Simulation summary

antifluorite Be2B (Fm-3m) by DFT (r2SCAN) → bulk modulus K 148 GPa [measured: bulk modulus 124 GPa (298 K, adiabatic)]
NaLaS₂ (sodium lanthanum sulfide) (R3m) by r2SCAN+rVV10 → ΔHf -2.06 eV atom⁻¹
BaClF (barium chloride fluoride) (Pnma) by r2SCAN0 → net magnetic moment μ 0.00 μ_B/atom
(NH4P)(PNH2F2) (Pc) by r2SCAN+D4 → ΔHf -0.74 eV atom⁻¹
NbS₂Br₂ (C2/m) by DFT (r2SCAN) → ΔHf -1.01 eV atom⁻¹
PSF₃ (thiophosphoryl fluoride) (P2₁/c) by r2SCAN+D4 → V/N 18.1 Å³ per atom
CsFeCl₄ (cesium tetrachloroferrate(III)) (I4₁/a) by DFT (PBE) → largest local moment 3.63 μ_B, magnetization 0.00 T, min(E_non-FM) − EFM -4 meV per magnetic atom
FeMnAc₂O₆ (P1̄) by hybrid DFT (HSE06) → net magnetic moment μ 0.00 μ_B/atom
VLu₆Sb₂ (Cmcm) by DFT (r2SCAN) → net magnetic moment μ 0.03 μ_B/atom
Hg₂Mg (I4/mmm), compare: mixture by LDA against the same mixture → energy above the competing phase assemblage in the local-density approximation -25 meV/atom
Ag₄CaSi₂ (Cmmm), nonmagnetic calculation by DFT (r2SCAN) → volumetric mass density 6.74 g cm⁻³, cohesive energy per atom 3.46 eV atom⁻¹, density of states at the Fermi level 0.31 per eV per atom
VLiCs₂F₆ (P3̄m1) by r2SCAN+U → volumetric mass density 4.22 g cm⁻³, energy relative to the most stable decomposition products 14 meV/atom
Cu₁₄Pt₃Y₂ (R3̄m) by DFT (r2SCAN) → ΔHf -0.25 eV atom⁻¹
CoGaAl2O6 (R3) by r2SCAN+U → ΔHf -2.51 eV atom⁻¹
CrCu₃F₁₂ (C2/c) by r2SCAN+U → calculated Eg 0.55 eV
CaLu2Ag2S5 (C2/m) by DFT (r2SCAN) → V/N 21.1 Å³ per atom
Cd₂KIO₆ (R3) by DFT (r2SCAN) → V/N 14.3 Å³ per atom
rhombohedral strontium uranate by DFT (r2SCAN) → bulk modulus K 147 GPa
Zr2Nb4Al4C9 (R-3m) by DFT (r2SCAN) → ΔHf -0.54 eV atom⁻¹
GaMnBa (P4/nmm) by LDA, by a search for non-collinear orders → net magnetisation with non-collinear spins allowed 0.00 μB per formula unit
Li2FeInO4 (I-4m2) by r2SCAN+U → calculated Eg 2.78 eV
Ta4SiB (P4/mcc) by DFT (r2SCAN) → ΔHf -0.64 eV atom⁻¹
double perovskite OsCrCa₂O₆ by r2SCAN+rVV10 → largest local moment 2.21 μ_B, magnetization 0.00 T, min(E_non-FM) − EFM -185 meV per magnetic atom
PdNi₂Br₆ (P3̄1m) by r2SCAN+rVV10 → volumetric mass density 5.43 g cm⁻³, energy relative to the most stable decomposition products 23 meV/atom, cohesive energy per atom 3.15 eV atom⁻¹
CoMn(BO3)2 (R-3) by r2SCAN+U → net magnetic moment μ 0.00 μ_B/atom
Cu₂Li₈O₅ (I4/m) by hybrid DFT (HSE06) → calculated minimum direct band gap 3.43 eV
Lu₆Sr₂O₁₁ (P1) by hybrid DFT (HSE06) → ΔHf -3.44 eV atom⁻¹
Mn₃RaO₆ (Cmcm) by DFT (r2SCAN) → calculated Eg 0.93 eV
TlBeSb (P6̄m2) by DFT (r2SCAN) → V/N 26.3 Å³ per atom
YB₂C₂ (I4/mcm) by DFT (PBE) → volumetric mass density 4.35 g cm⁻³, energy relative to the most stable decomposition products 12 meV/atom, cohesive energy per atom 6.92 eV atom⁻¹, density of states at the Fermi level 0.16 per eV per atom
CeCs₂At₆ (C2/m) by r2SCAN+rVV10 → net magnetic moment μ 0.00 μ_B/atom
Bi₂Ra₅O₉Cl₂ (R3̄m) by r2SCAN with spin-orbit coupling → r2SCAN spin splitting at the valence band maximum 0.000 meV, Rashba parameter at the VBM (r2SCAN) 0.00 eV Å, CB-edge spin splitting Δc from r2SCAN 0.000 meV, αR (CBM, r2SCAN) 0.00 eV Å, valence-band-edge valley splitting calculated with r²SCAN 0.000 meV